{"compound": "HfCrN (hafnium chromium nitride)", "space_group": "P4/nmm", "system": "substitutional Fe on the Cr site, 1 out of 8", "method": "DFT-LDA", "remark": "doubtful: it includes the strain energy of another functional's geometry", "substitution energy E_sub [eV]": 1.07}
{"compound": "antifluorite Mg2C", "system": "substitutional Se on the C site, 1 out of 16", "method": "DFT (PBEsol)", "substitution energy E_sub [eV]": -0.57}
{"compound": "MgZn5Te6", "space_group": "P3m1", "system": "Ga substituting for Zn (site 2 of 5), 1 in 15", "method": "DFT-LDA", "remark": "doubtful: it includes the strain energy of another functional's geometry", "substitution energy E_sub [eV]": 0.71}
{"compound": "ZnGaAlS4 (zinc gallium aluminum sulfide)", "space_group": "I-4", "system": "substitutional B on the Zn site, 1 out of 5", "method": "r2SCAN meta-GGA", "substitution energy E_sub [eV]": 4.09}
{"compound": "Ga3AlN2P2", "space_group": "P3m1", "system": "O substituting for N (next to 1 Al and 3 Ga), 1 in 8", "method": "SevenNet-0+D3(BJ) (machine-learned potential)", "substitution energy E_sub [eV]": -2.29}
{"compound": "Rb2SeF4Br2", "space_group": "I4/mmm", "system": "Cs substituting for Rb, 1 in 8", "method": "DFT-LDA", "remark": "doubtful: it includes the strain energy of another functional's geometry", "substitution energy E_sub [eV]": 0.04}
{"compound": "In6P2AsSb3", "space_group": "Pm", "system": "Bi substituting for Sb (site 3 of 3), 1 in 6", "method": "SevenNet-l3i5 (machine-learned potential)", "substitution energy E_sub [eV]": 0.47}
{"compound": "Ga2Te5 (gallium telluride)", "space_group": "I4/m", "system": "substitutional Ru on the Ga site, 1 out of 8", "method": "DFT (PBEsol)", "remark": "doubtful: this method may have relaxed the cell to another structure than the given one", "substitution energy E_sub [eV]": 2.06}
{"compound": "NaCaLaF6 (sodium calcium lanthanum fluoride)", "space_group": "P3", "system": "substitutional Y on the La site, 1 out of 6", "method": "HSE06 hybrid DFT", "substitution energy E_sub [eV]": -0.03}
{"compound": "VW2B2 (vanadium tungsten boride)", "space_group": "P4/mbm", "system": "substitutional Ti on the vanadium site, 1 out of 6", "method": "SOGGA11", "remark": "doubtful: it includes the strain energy of another functional's geometry", "substitution energy E_sub [eV]": -0.08}
{"compound": "LiBaBi", "space_group": "P63/mmc", "system": "Sn substituting for Bi, 1 in 8", "method": "DFT-LDA", "remark": "doubtful: it includes the strain energy of another functional's geometry", "substitution energy E_sub [eV]": 1.34}
{"compound": "Mg2Si (magnesium silicide)", "space_group": "Pnma", "system": "substitutional As on the Si site, 1 out of 16", "method": "PET-OMAD-S (machine-learned potential)", "substitution energy E_sub [eV]": -1.22}
{"compound": "Cd6 S4 Se1 Te1", "space_group": "P1", "system": "substitutional Mn on the Cd site (next to 2 S, 1 Se and 1 Te), 1 out of 12", "method": "r²SCAN+rVV10", "substitution energy E_sub [eV]": -0.43}
{"compound": "Al5 As3 In1 N3", "space_group": "Cm", "system": "substitutional Ge on the As site (site 2 of 3), 1 out of 9", "method": "HSE06 hybrid DFT", "remark": "doubtful: it includes the strain energy of another functional's geometry", "substitution energy E_sub [eV]": 2.01}
{"compound": "Mo2 Re2 S5 Te3", "space_group": "Pm", "system": "substitutional As on the S site (site 4 of 5), 1 out of 10", "method": "r2SCAN meta-GGA", "remark": "doubtful: it includes the strain energy of another functional's geometry", "substitution energy E_sub [eV]": 0.53}
{"compound": "Zr3V3C (zirconium vanadium carbide)", "space_group": "Fd-3m", "system": "substitutional B on the C site, 1 out of 4", "method": "PET-MAD-S 1.6 (machine-learned potential)", "substitution energy E_sub [eV]": 1.33}
{"compound": "D022 TiAl3", "system": "substitutional Sn on the Ti site, 1 out of 9", "method": "r²SCAN+rVV10", "substitution energy E_sub [eV]": 3.41}
{"compound": "SrMgIrGe2 (strontium magnesium iridium germanide)", "space_group": "I-4m2", "system": "substitutional Sb on the Ge site, 1 out of 10", "method": "HSE06 hybrid DFT", "substitution energy E_sub [eV]": -0.33}
{"compound": "Yb-Pt-Bi compound YbPtBi", "space_group": "F-43m", "system": "substitutional Al on the Pt site, 1 out of 16", "method": "r2SCAN meta-GGA", "remark": "doubtful", "substitution energy E_sub [eV]": 1.48}
{"compound": "Bi2 O9 Si3", "space_group": "P63/m", "system": "substitutional H on the O site (next to 2 Si), 1 out of 18", "method": "HSE06 hybrid DFT", "remark": "doubtful: it includes the strain energy of another functional's geometry", "substitution energy E_sub [eV]": 7.23}
{"compound": "Mg4Au2Ag3", "space_group": "P-3m1", "system": "Hg substituting for Ag (14-fold site), 1 in 12", "method": "DFT (PBEsol)", "substitution energy E_sub [eV]": -0.11}
{"compound": "kotulskite (PdTe)", "system": "substitutional vanadium on the Pd site, 1 out of 16", "method": "SevenNet-0 (machine-learned potential)", "substitution energy E_sub [eV]": 0.07}
{"compound": "rhombohedral BN", "system": "substitutional O on the N site, 1 out of 32", "method": "MACE-MPA-0 (machine-learned potential)", "remark": "doubtful: it includes the strain energy of another functional's geometry", "substitution energy E_sub [eV]": -0.74}
{"compound": "Mg-Zr-Au compound MgZrAu6", "space_group": "C2/m", "system": "substitutional Ti on the Zr site, 1 out of 4", "method": "r2SCAN meta-GGA", "substitution energy E_sub [eV]": 0.75}